Calculated properties

With r2SCAN with HSE06 band edges, we obtain for Sb on Ge's site in Lu2Ge2O7 (space group P-1) (site 2i at 0.23 0.94 0.35, in the growth that favours it most) a formation energy (charge +1, Fermi level at VBM) of -2.05 eV, a formation energy (charge 0, Fermi level at VBM) of 2.19 eV and a formation energy (charge -1, Fermi level at VBM) of 5.57 eV.
With HSE06, we obtain for a substitutional P impurity at the C site in 4H-carborundum (space group P6₃mc, No. 186) (site 2a at 0 0 0.19) (remark: further charges may be stable) a donor level (+1/0) above Ev of 3.09 eV. When SiC (4H, P63mc) is measured, the defect level below the conduction band is 0.12 eV (for P, donor, cubic site).
With r2SCAN+rVV10, we obtain for Nb(110) deposited on orthorhombic perovskite-structured NaTaO₃(010) (remark: this method failed a lab check: a work of adhesion's change between two substrates) an ideal work of separation (W_sep) of 1.07 J/m2, an adhesion energy Wad (capped at twice the metal's surface energy) of 1.07 J/m2 and a Young contact angle θY of 125 degrees.
Calculations on RbIrCdIn₂ (space group P4/mmm, No. 123) with r2SCAN yield an EFG tensor eigenvalue Vzz for Ir of -0.53 ×10²¹ V/m² and an EFG asymmetry (Ir) of 0.00.
With r2SCAN, we obtain for RaFeAsO (space group P4/nmm) an EFG tensor eigenvalue Vzz for Ra of 6.16 ×10²¹ V/m², an EFG asymmetry (Ra) of 0.05, an EFG tensor eigenvalue Vzz for Fe of 3.57 ×10²¹ V/m², an EFG asymmetry (Fe) of 0.00, an EFG tensor eigenvalue Vzz for As of -4.14 ×10²¹ V/m² and an EFG asymmetry (As) of 0.01.
Calculations on Bi2Te3-type diindium tritelluride with HSE06+SOC yield an intrinsic thermopower at 300 K of 8 μV K⁻¹ and an intrinsic thermopower at 900 K of 8 μV K⁻¹.
With r2SCAN, we obtain for Ra₂BiF₈ (space group Imm2, No. 44) a convex hull distance ΔE_hull of 12 meV atom⁻¹, a cohesive energy of 4.37 eV per atom, a density ρ of 7.50 g/cm³ and a formation energy per atom including spin-orbit coupling of -3.207 eV per atom.
Calculations on HfZrPt₄Zn₂ (space group P4/mmm, No. 123) with r2SCAN yield an EFG tensor eigenvalue Vzz for Pt of -8.83 ×10²¹ V/m² and an EFG asymmetry (Pt) of 0.17.
Calculations on CeScSi-type TbTiGe with PBEsol yield a ħω_p (majority spin) of 2.4 eV, a majority-spin density of states at the Fermi level of 0.40 per eV per atom, an electron-phonon coupling strength in the majority-spin channel of 0.53, an electron–phonon transport coupling constant λtr for majority-spin carriers of 0.54, a minority-spin plasma energy of 1.8 eV and a minority-spin DOS at EF of 0.65 per eV per atom.
With DD-RSH-CAM, we obtain for S on O's site in Cd5OS4 (space group I-4m2) a double donor level (+2/+1) above Ev of 0.05 eV, a double donor level (+2/+1) below Ec of 2.22 eV, a donor level (+1/0) above Ev of 0.22 eV and a donor level (+1/0) below Ec of 2.05 eV.
With r2SCAN+rVV10, we obtain for Cc Cu2GeS3(010) on Fdd2 Ba3P4(100) a separation work of 0.79 J/m2 and an interfacial dipole shift of 2.27 eV.
With r2SCAN, we obtain for Ca₄Pt (space group I4₁/amd, No. 141) an EFG tensor eigenvalue Vzz for Pt of -15.7 ×10²¹ V/m² and an EFG asymmetry (Pt) of 0.00.
With HSE06, we obtain for amorphous Sb13As11Si6S53.9Se16.1 (remark: a learned potential made the glass; the network and its density may be an artifact of the potential) a calculated energy gap excluding band tails of 2.604 eV.
With r2SCAN, we obtain for Ta₂FePtSn₂ (space group I4̄2d, No. 122) a h⁺ polaron eff. mass of 1.6 m_e.
Calculations on MnCu₄Au₅ (space group P4/mmm, No. 123) with r2SCAN+SOC yield an orbital moment μL of Mn for spins parallel to the c axis of 0.002 μ_B and a Mn orbital magnetic moment (spin quantization axis along a) of -0.006 μ_B.
Calculations on 197Au Mössbauer spectroscopy of Mg₄Ag₃Au (space group R3̄m, No. 166) with r2SCAN yield a ΔEQ(Au) of 0.08 mm/s, an EFG tensor eigenvalue Vzz for Au of 0.72 ×10²¹ V/m² and an EFG asymmetry (Au) of 0.00.
With r2SCAN with HSE06 band edges, we obtain for the Si self-interstitial in cubic trisilicon tetranitride (in the growth that favours it most) a formation energy (charge +3, Fermi level at VBM) of 0.89 eV.
Calculations on TiGeO₄ (space group Cmmm, No. 65) with r2SCAN+SOC yield an undoped b-axis Seebeck coefficient at 900 K of 101 μV K⁻¹.
Calculations on KBaRhO3 (space group C2/m) with r2SCAN+SOC yield an orbital contribution to the Rh magnetic moment with spins oriented along [0 −0.02 1] of 0.027 μ_B.
Calculations on a substitutional Mn impurity at the Ga site in Ag₂Ga₂Se₃S (space group C2, No. 5) (in the growth that favours it most) with r2SCAN with HSE06 band edges (remark: further charges may be stable) yield a defect formation energy with EF halfway between the VBM and CBM of 0.38 eV.
With r2SCAN+SOC, we obtain for Hf₆FeBi₂ (space group P6̄2m, No. 189) a magnetocrystalline anisotropy constant of 0.0097 MJ/m³ and a MAE of 0.012 meV per magnetic atom.
Calculations on Mg₃VIr₄ (space group P4/mmm, No. 123) with r2SCAN yield an EFG tensor eigenvalue Vzz for Ir of -3.48 ×10²¹ V/m² and an EFG asymmetry (Ir) of 0.86.
With r2SCAN+SOC, we obtain for SrRhAsO₆ (space group P312, No. 149) an orbital moment μL of Rh for spins parallel to the c axis of 0.019 μ_B and a μ_orb of O (spins ∥ [1 1̄ 0]) of 0.006 μ_B.
With r2SCAN+SOC, we obtain for Ti₂Co (space group Cmcm, No. 63) a magnetocrystalline anisotropy constant of 0.084 MJ/m³ and a MAE of 0.023 meV per magnetic atom.